1. Ga₂AlAsSb₂ (Imm2): HSE ΔH_f -0.34 eV per atom
2. YbPdLi4 (F-43m): GGA-PBEsol ΔH_f -0.07 eV per atom
3. Zr₄CdSiC₂ (P-6m2): r²SCAN ΔH_f -0.77 eV per atom
4. HfNbCu₂Si₄ (P4mm): PET-OMAD-S (machine-learned potential) ΔH_f -0.53 eV per atom